Simulation summary

| crystal | space group | system | theory | average Cl–Si bond length (2 bonds of the defect Cl, 96-site supercell, single k-point) [angstrom] | net spin magnetic moment [Bohr magnetons] |
|---|---|---|---|---|---|
| 4H-SiC | P63mc | scandium–chlorine defect pair (Sc_Si–Cl_C), 4H structure, net charge 0, Cs-symmetric geometry | r2SCAN meta-GGA | 2.249 | 0 |